Relaxed structures from a DFT study of these cases:
- atomic Si on the Rh(110) surface; 1.6 Si atoms/nm²
- subsurface interstitial Si under the Rh(110) surface; 1.6 Si atoms/nm²
- inward diffusion of Si at the Rh(110) surface; 1.6 Si atoms/nm²
- outward diffusion of Si at the Rh(110) surface; 1.6 Si atoms/nm²
- the transition state for diffusion of Si into the Rh(110) surface; 1.6 Si atoms/nm²

They can include metastable forms, forms that only their symmetry keeps from distorting, and reference structures, such as a clean host or a free molecule. Many lattices were held, and may come from another functional. Learned potentials proposed many of the starting structures, and made any amorphous part.

A slab (48 Rh and 1 Si atoms), relaxed in rev-vdW-DF2 with the first 12 atoms held:
49
Lattice="8.0755 0 0 -2.6918 7.6136 0 0 0 22.9" pbc="T T F"
Rh 5.832 0.634 5.5
Rh 1.346 1.903 5.5
Rh 4.935 3.172 5.5
Rh 0.449 4.441 5.5
Rh 4.038 5.71 5.5
Rh -0.449 6.979 5.5
Rh 0 0 6.846
Rh 3.589 1.269 6.846
Rh -0.897 2.538 6.846
Rh 2.692 3.807 6.846
Rh -1.794 5.076 6.846
Rh 1.794 6.345 6.846
Rh 5.832 0.634 8.121
Rh 1.345 1.904 8.139
Rh 4.932 3.174 8.138
Rh 0.449 4.441 8.136
Rh 4.04 5.709 8.138
Rh -0.448 6.979 8.139
Rh 3.584 1.272 9.535
Rh 7.176 2.54 9.529
Rh 2.689 3.804 9.54
Rh -1.791 5.079 9.54
Rh 1.797 6.342 9.529
Rh -2.687 7.611 9.536
Rh 5.832 0.635 10.764
Rh 1.34 1.903 10.827
Rh 4.937 3.173 10.82
Rh 0.449 4.441 10.817
Rh 4.036 5.709 10.82
Rh -0.443 6.98 10.827
Rh 3.58 1.271 12.184
Rh 7.175 2.541 12.176
Rh 2.679 3.799 12.183
Rh -1.782 5.084 12.183
Rh 1.798 6.342 12.176
Rh -2.683 7.612 12.184
Rh 5.832 0.635 13.446
Rh 1.328 1.898 13.592
Rh 4.929 3.196 13.557
Rh 0.449 4.442 13.573
Rh 4.044 5.686 13.557
Rh -0.431 6.985 13.592
Rh 3.621 1.283 14.826
Rh 7.143 2.521 14.826
Rh 2.695 3.808 14.77
Rh 6.278 5.075 14.77
Rh 1.83 6.362 14.826
Rh 5.351 7.6 14.826
Si 5.832 0.636 15.779

A slab (48 Rh and 1 Si atoms), relaxed in rev-vdW-DF2 with the first 12 atoms held:
49
Lattice="8.0755 0 0 -2.6918 7.6136 0 0 0 22.9" pbc="T T F"
Rh 5.832 0.634 5.5
Rh 1.346 1.903 5.5
Rh 4.935 3.172 5.5
Rh 0.449 4.441 5.5
Rh 4.038 5.71 5.5
Rh -0.449 6.979 5.5
Rh 0 0 6.846
Rh 3.589 1.269 6.846
Rh -0.897 2.538 6.846
Rh 2.692 3.807 6.846
Rh -1.794 5.076 6.846
Rh 1.794 6.345 6.846
Rh 5.832 0.635 8.139
Rh 1.346 1.902 8.135
Rh 4.936 3.173 8.134
Rh 0.449 4.441 8.134
Rh 4.036 5.71 8.135
Rh -0.449 6.981 8.135
Rh -0.001 0 9.535
Rh 3.59 1.269 9.535
Rh -0.896 2.539 9.538
Rh 2.69 3.807 9.53
Rh -1.793 5.076 9.53
Rh 1.793 6.344 9.538
Rh 5.832 0.635 10.817
Rh 1.344 1.9 10.813
Rh 4.933 3.178 10.811
Rh 0.449 4.442 10.812
Rh 4.04 5.705 10.813
Rh -0.447 6.983 10.813
Rh 3.609 1.291 12.18
Rh 7.161 2.54 12.187
Rh 2.7 3.805 12.173
Rh 6.272 5.08 12.173
Rh 1.812 6.343 12.187
Rh 5.363 7.592 12.18
Rh 1.339 1.879 13.517
Rh 0.448 4.442 13.491
Rh -0.442 7.006 13.516
Rh 5.832 0.634 13.611
Rh 4.947 3.155 13.587
Rh 4.026 5.726 13.593
Rh 0.029 0.032 14.781
Rh 3.56 1.24 14.783
Rh -0.838 2.54 14.786
Rh 2.521 3.746 14.844
Rh -1.624 5.142 14.844
Rh 1.733 6.345 14.785
Si 4.494 4.421 15.669

A slab (48 Rh and 1 Si atoms), relaxed in rev-vdW-DF2 with the first 12 atoms held:
49
Lattice="8.0755 0 0 -2.6918 7.6136 0 0 0 22.9" pbc="T T F"
Rh 5.832 0.634 5.5
Rh 1.346 1.903 5.5
Rh 4.935 3.172 5.5
Rh 0.449 4.441 5.5
Rh 4.038 5.71 5.5
Rh -0.449 6.979 5.5
Rh 0 0 6.846
Rh 3.589 1.269 6.846
Rh -0.897 2.538 6.846
Rh 2.692 3.807 6.846
Rh -1.794 5.076 6.846
Rh 1.794 6.345 6.846
Rh 5.83 0.633 8.143
Rh 1.35 1.904 8.139
Rh 4.935 3.168 8.139
Rh 0.455 4.439 8.119
Rh 4.034 5.712 8.136
Rh -0.449 6.982 8.137
Rh 3.59 1.269 9.539
Rh -0.896 2.54 9.532
Rh 2.697 3.806 9.538
Rh -1.792 5.076 9.504
Rh 1.789 6.342 9.529
Rh -2.69 7.609 9.542
Rh 5.837 0.635 10.829
Rh 1.345 1.9 10.821
Rh 4.931 3.17 10.835
Rh 0.445 4.441 10.799
Rh 4.039 5.709 10.814
Rh -0.452 6.982 10.829
Rh 3.596 1.272 12.184
Rh 7.174 2.534 12.177
Rh 2.716 3.805 12.184
Rh -1.791 5.07 12.167
Rh 1.781 6.355 12.152
Rh 5.38 7.613 12.197
Rh 0.479 4.432 13.447
Rh 5.826 0.659 13.602
Rh 1.365 1.877 13.564
Rh 4.97 3.214 13.65
Rh 4.009 5.718 13.575
Rh -0.46 6.952 13.594
Si 6.11 5.204 14.635
Rh 8.062 0.011 14.806
Rh 3.585 1.269 14.787
Rh -0.824 2.563 14.822
Rh 2.637 3.792 14.8
Rh 1.798 6.334 14.792
Rh -0.095 4.81 15.869

A slab (48 Rh and 1 Si atoms), relaxed in rev-vdW-DF2 with the first 12 atoms held:
49
Lattice="8.0755 0 0 -2.6918 7.6136 0 0 0 22.9" pbc="T T F"
Rh 5.832 0.634 5.5
Rh 1.346 1.903 5.5
Rh 4.935 3.172 5.5
Rh 0.449 4.441 5.5
Rh 4.038 5.71 5.5
Rh -0.449 6.979 5.5
Rh 0 0 6.846
Rh 3.589 1.269 6.846
Rh -0.897 2.538 6.846
Rh 2.692 3.807 6.846
Rh -1.794 5.076 6.846
Rh 1.794 6.345 6.846
Rh 5.829 0.634 8.139
Rh 1.347 1.901 8.14
Rh 4.935 3.172 8.136
Rh 0.448 4.443 8.139
Rh 4.041 5.711 8.139
Rh -0.449 6.979 8.126
Rh 0.005 0 9.53
Rh 3.591 1.266 9.537
Rh -0.897 2.537 9.534
Rh 2.691 3.808 9.534
Rh -1.796 5.079 9.537
Rh 1.789 6.344 9.53
Rh 5.828 0.635 10.81
Rh 1.342 1.909 10.814
Rh 4.935 3.173 10.817
Rh 0.453 4.436 10.814
Rh 4.042 5.71 10.81
Rh -0.449 6.979 10.855
Rh 3.569 1.251 12.181
Rh 7.169 2.54 12.181
Rh 2.701 3.805 12.181
Rh -1.775 5.093 12.181
Rh 1.789 6.353 12.185
Rh -2.686 7.606 12.185
Rh 5.845 0.642 13.549
Rh 1.346 1.891 13.546
Rh 0.449 4.453 13.546
Rh 4.026 5.703 13.549
Si -0.448 6.979 13.485
Rh 4.935 3.173 13.574
Rh 3.583 1.252 14.773
Rh -0.884 2.546 14.763
Rh 2.678 3.8 14.763
Rh -1.789 5.095 14.772
Rh 1.775 6.358 14.774
Rh -2.673 7.602 14.775
Rh -0.449 6.98 15.881

A slab (48 Rh and 1 Si atoms), relaxed in rev-vdW-DF2 with the first 12 atoms held:
49
Lattice="8.0755 0 0 -2.6918 7.6136 0 0 0 22.9" pbc="T T F"
Rh 5.832 0.634 5.5
Rh 1.346 1.903 5.5
Rh 4.935 3.172 5.5
Rh 0.449 4.441 5.5
Rh 4.038 5.71 5.5
Rh -0.449 6.979 5.5
Rh 0 0 6.846
Rh 3.589 1.269 6.846
Rh -0.897 2.538 6.846
Rh 2.692 3.807 6.846
Rh -1.794 5.076 6.846
Rh 1.794 6.345 6.846
Rh 5.838 0.631 8.138
Rh 1.356 1.904 8.131
Rh 4.935 3.172 8.146
Rh 0.438 4.441 8.131
Rh 4.032 5.714 8.138
Rh -0.449 6.979 8.131
Rh 3.605 1.29 9.531
Rh 7.157 2.548 9.538
Rh 2.712 3.796 9.538
Rh 6.265 5.055 9.53
Rh 1.795 6.346 9.539
Rh 5.383 7.612 9.539
Rh 5.828 0.661 10.812
Rh 1.339 1.896 10.809
Si 4.936 3.175 10.774
Rh 0.455 4.449 10.809
Rh 4.042 5.684 10.812
Rh -0.449 6.979 10.816
Rh 3.605 1.282 12.142
Rh 6.265 5.063 12.142
Rh 0.008 0.001 12.177
Rh -0.889 2.542 12.162
Rh 2.683 3.803 12.162
Rh 1.787 6.343 12.177
Rh 4.935 3.172 13.388
Rh 5.832 0.623 13.55
Rh 4.038 5.721 13.549
Rh 1.344 1.908 13.575
Rh 0.45 4.436 13.575
Rh -0.449 6.979 13.586
Rh 3.597 1.278 14.773
Rh 7.149 2.522 14.788
Rh 2.72 3.822 14.789
Rh 6.274 5.065 14.773
Rh 1.807 6.347 14.764
Rh 5.372 7.611 14.764
Rh 4.934 3.175 15.985

A slab (48 Rh and 1 Si atoms), relaxed in rev-vdW-DF2 with the first 12 atoms held:
49
Lattice="8.0755 0 0 -2.6918 7.6136 0 0 0 22.9" pbc="T T F"
Rh 5.832 0.634 5.5
Rh 1.346 1.903 5.5
Rh 4.935 3.172 5.5
Rh 0.449 4.441 5.5
Rh 4.038 5.71 5.5
Rh -0.449 6.979 5.5
Rh 0 0 6.846
Rh 3.589 1.269 6.846
Rh -0.897 2.538 6.846
Rh 2.692 3.807 6.846
Rh -1.794 5.076 6.846
Rh 1.794 6.345 6.846
Rh 5.834 0.632 8.139
Rh 1.346 1.903 8.136
Rh 4.933 3.175 8.139
Rh 0.452 4.442 8.138
Rh 4.038 5.71 8.126
Rh -0.452 6.979 8.138
Rh 3.59 1.268 9.534
Rh 7.177 2.539 9.534
Rh 2.689 3.809 9.537
Rh 6.276 5.075 9.53
Rh 1.8 6.345 9.53
Rh -2.69 7.611 9.537
Rh 5.828 0.64 10.814
Rh 1.346 1.903 10.817
Rh 4.939 3.166 10.814
Rh 0.453 4.441 10.809
Rh -0.453 6.979 10.809
Rh 4.038 5.71 10.857
Rh 3.579 1.27 12.18
Rh -0.888 2.536 12.181
Rh 2.711 3.823 12.181
Rh 6.277 5.083 12.184
Rh 1.799 6.335 12.184
Rh 5.365 7.596 12.18
Rh 5.833 0.62 13.545
Rh 4.934 3.183 13.545
Si 4.04 5.709 13.49
Rh -0.436 6.987 13.55
Rh 1.345 1.903 13.575
Rh 0.435 4.434 13.551
Rh 3.603 1.275 14.763
Rh 7.163 2.529 14.763
Rh 2.698 3.826 14.772
Rh 6.259 5.088 14.774
Rh 1.815 6.331 14.774
Rh 5.379 7.594 14.772
Rh 4.037 5.712 15.887

A slab (48 Rh and 1 Si atoms), relaxed in rev-vdW-DF2 with the first 12 atoms held:
49
Lattice="8.0755 0 0 -2.6918 7.6136 0 0 0 22.9" pbc="T T F"
Rh 5.832 0.634 5.5
Rh 1.346 1.903 5.5
Rh 4.935 3.172 5.5
Rh 0.449 4.441 5.5
Rh 4.038 5.71 5.5
Rh -0.449 6.979 5.5
Rh 0 0 6.846
Rh 3.589 1.269 6.846
Rh -0.897 2.538 6.846
Rh 2.692 3.807 6.846
Rh -1.794 5.076 6.846
Rh 1.794 6.345 6.846
Rh 5.824 0.639 8.147
Rh 4.938 3.168 8.144
Rh 4.037 5.706 8.146
Rh 1.353 1.912 8.151
Rh 0.473 4.447 8.154
Rh -0.452 6.977 8.167
Rh 6.297 4.994 9.446
Rh 8.034 0.045 9.452
Rh 3.565 1.345 9.475
Rh 1.808 6.303 9.546
Rh -0.87 2.546 9.561
Rh 2.677 3.812 9.599
Rh 4.981 3.214 10.847
Rh 4.138 5.707 10.835
Rh 5.951 0.68 10.884
Rh 1.332 1.855 10.883
Rh 0.413 4.445 10.89
Rh -0.976 6.767 10.984
Si 3.706 0.004 11.325
Rh 2.785 3.828 12.22
Rh 7.146 2.529 12.387
Rh 5.19 7.58 12.522
Rh 6.103 4.959 12.561
Rh 2.382 6.344 12.636
Rh 4.148 1.685 12.758
Rh 1.513 1.927 13.516
Rh 0.589 4.511 13.515
Rh -0.18 7.087 13.515
Rh 6.026 0.695 14.39
Rh 4.298 5.777 14.395
Rh 5.208 3.298 14.521
Rh 2.704 3.805 14.89
Rh 0.454 0.155 15.03
Rh -0.451 2.668 15.009
Rh -1.309 5.275 15.057
Rh 1.777 6.284 15.091
Rh 3.517 1.28 15.162

A slab (48 Rh and 1 Si atoms), relaxed in rev-vdW-DF2 with the first 12 atoms held:
49
Lattice="8.0755 0 0 -2.6918 7.6136 0 0 0 22.9" pbc="T T F"
Rh 5.832 0.634 5.5
Rh 1.346 1.903 5.5
Rh 4.935 3.172 5.5
Rh 0.449 4.441 5.5
Rh 4.038 5.71 5.5
Rh -0.449 6.979 5.5
Rh 0 0 6.846
Rh 3.589 1.269 6.846
Rh -0.897 2.538 6.846
Rh 2.692 3.807 6.846
Rh -1.794 5.076 6.846
Rh 1.794 6.345 6.846
Rh 1.346 1.904 8.145
Rh 4.936 3.171 8.142
Rh 4.035 5.71 8.119
Rh -0.447 6.981 8.142
Rh 5.834 0.63 8.15
Rh 0.444 4.443 8.15
Rh 8.067 0.001 9.524
Rh 3.588 1.268 9.542
Rh 7.177 2.538 9.53
Rh 2.694 3.809 9.528
Rh -1.788 5.077 9.527
Rh 1.796 6.344 9.559
Rh 5.817 0.62 10.841
Rh 1.346 1.907 10.829
Rh 4.937 3.166 10.818
Rh 0.459 4.458 10.843
Rh 4.04 5.711 10.809
Rh -0.441 6.976 10.832
Rh 2.687 3.831 12.148
Si 1.784 6.332 12.134
Rh -0.003 0.013 12.154
Rh 3.597 1.225 12.186
Rh -0.895 2.543 12.179
Rh -1.793 5.073 12.171
Rh 4.929 3.168 13.543
Rh 4.013 5.74 13.454
Rh 5.829 0.651 13.565
Rh 1.346 1.913 13.576
Rh 0.434 4.454 13.574
Rh -0.456 6.977 13.572
Rh 1.808 6.357 14.672
Rh 8.044 0.005 14.796
Rh 3.583 1.287 14.768
Rh 7.17 2.546 14.76
Rh 2.713 3.823 14.782
Rh 6.249 5.054 14.806
Rh 4.015 5.727 15.991

A slab (48 Rh and 1 Si atoms), relaxed in rev-vdW-DF2 with the first 12 atoms held:
49
Lattice="8.0755 0 0 -2.6918 7.6136 0 0 0 22.9" pbc="T T F"
Rh 5.832 0.634 5.5
Rh 1.346 1.903 5.5
Rh 4.935 3.172 5.5
Rh 0.449 4.441 5.5
Rh 4.038 5.71 5.5
Rh -0.449 6.979 5.5
Rh 0 0 6.846
Rh 3.589 1.269 6.846
Rh -0.897 2.538 6.846
Rh 2.692 3.807 6.846
Rh -1.794 5.076 6.846
Rh 1.794 6.345 6.846
Rh 5.828 0.637 8.147
Rh 1.348 1.911 8.147
Rh 4.94 3.17 8.139
Rh 4.034 5.709 8.149
Rh 0.474 4.448 8.156
Rh -0.452 6.975 8.162
Rh 3.563 1.357 9.447
Rh 8.038 0.036 9.463
Rh 6.296 4.987 9.452
Rh -0.868 2.542 9.562
Rh 2.678 3.819 9.595
Rh 1.8 6.314 9.572
Rh 4.974 3.205 10.844
Rh 4.139 5.705 10.839
Rh 5.954 0.682 10.887
Rh 1.345 1.851 10.881
Rh 0.423 4.431 10.892
Rh -0.932 6.763 10.963
Si 3.699 0.096 11.329
Rh 2.785 3.821 12.212
Rh 7.158 2.523 12.385
Rh 6.136 4.956 12.533
Rh 5.231 7.592 12.486
Rh 2.327 6.328 12.595
Rh 4.181 1.711 12.798
Rh 1.529 1.93 13.525
Rh 0.591 4.501 13.52
Rh -0.169 7.099 13.505
Rh 4.297 5.775 14.308
Rh 6.045 0.683 14.37
Rh 5.222 3.314 14.545
Rh 2.72 3.806 14.888
Rh 0.456 0.143 15.011
Rh -0.447 2.662 15.013
Rh -1.306 5.285 15.044
Rh 1.79 6.288 15.067
Rh 3.534 1.277 15.184

A slab (48 Rh and 1 Si atoms), relaxed in rev-vdW-DF2 with the first 12 atoms held:
49
Lattice="8.0755 0 0 -2.6918 7.6136 0 0 0 22.9" pbc="T T F"
Rh 5.832 0.634 5.5
Rh 1.346 1.903 5.5
Rh 4.935 3.172 5.5
Rh 0.449 4.441 5.5
Rh 4.038 5.71 5.5
Rh -0.449 6.979 5.5
Rh 0 0 6.846
Rh 3.589 1.269 6.846
Rh -0.897 2.538 6.846
Rh 2.692 3.807 6.846
Rh -1.794 5.076 6.846
Rh 1.794 6.345 6.846
Rh 5.831 0.636 8.143
Rh 1.348 1.901 8.142
Rh 4.94 3.17 8.13
Rh 0.449 4.443 8.143
Rh 4.034 5.71 8.141
Rh -0.452 6.982 8.151
Rh 7.172 2.535 9.526
Rh 2.688 3.805 9.526
Rh -1.794 5.077 9.519
Rh 1.796 6.345 9.542
Rh -2.684 7.612 9.535
Rh 3.595 1.272 9.556
Rh 5.821 0.636 10.834
Rh 1.357 1.894 10.83
Rh 4.932 3.17 10.815
Rh 0.449 4.442 10.82
Rh 4.035 5.711 10.818
Rh -0.439 6.996 10.848
Si 3.597 1.279 12.129
Rh -0.88 2.542 12.165
Rh 2.682 3.778 12.159
Rh 6.278 5.07 12.157
Rh 1.782 6.379 12.187
Rh 5.385 7.599 12.185
Rh 4.926 3.127 13.446
Rh 4.037 5.703 13.543
Rh 5.848 0.621 13.558
Rh 1.339 1.89 13.553
Rh 0.464 4.429 13.569
Rh -0.448 6.964 13.58
Rh 3.607 1.265 14.673
Rh 7.161 2.51 14.8
Rh 2.727 3.805 14.788
Rh 6.256 5.069 14.796
Rh 1.809 6.331 14.769
Rh 5.386 7.591 14.776
Rh 4.953 3.162 15.986

A slab (48 Rh and 1 Si atoms), relaxed in rev-vdW-DF2 with the first 12 atoms held:
49
Lattice="8.0755 0 0 -2.6918 7.6136 0 0 0 22.9" pbc="T T F"
Rh 5.832 0.634 5.5
Rh 1.346 1.903 5.5
Rh 4.935 3.172 5.5
Rh 0.449 4.441 5.5
Rh 4.038 5.71 5.5
Rh -0.449 6.979 5.5
Rh 0 0 6.846
Rh 3.589 1.269 6.846
Rh -0.897 2.538 6.846
Rh 2.692 3.807 6.846
Rh -1.794 5.076 6.846
Rh 1.794 6.345 6.846
Rh 1.315 1.908 8.148
Rh 4.069 5.705 8.148
Rh 5.845 0.642 8.159
Rh 4.96 3.189 8.153
Rh 0.423 4.424 8.154
Rh -0.462 6.971 8.16
Rh 3.535 1.413 9.391
Rh 1.849 6.201 9.392
Rh -0.001 0 9.518
Rh -0.881 2.577 9.574
Rh 2.692 3.807 9.626
Rh 6.264 5.035 9.573
Rh 6.099 0.731 10.938
Rh 1.349 1.897 10.914
Rh 4.931 3.156 10.92
Rh 0.453 4.458 10.92
Rh 4.035 5.716 10.914
Rh -0.719 6.882 10.938
Si 4.035 -0.001 11.009
Rh 2.692 3.807 12.298
Rh 8.074 0 12.401
Rh -0.872 2.574 12.353
Rh 6.255 5.039 12.354
Rh 3.523 1.45 12.58
Rh 1.863 6.165 12.58
Rh 5.825 0.635 13.748
Rh -0.441 6.979 13.744
Rh 1.308 1.91 13.78
Rh 4.966 3.198 13.778
Rh 0.419 4.416 13.773
Rh 4.077 5.703 13.783
Rh 2.691 3.807 14.934
Rh 0.001 0.001 14.963
Rh 7.161 2.529 14.973
Rh -1.774 5.086 14.973
Rh 3.581 1.261 15.069
Rh 1.8 6.353 15.068
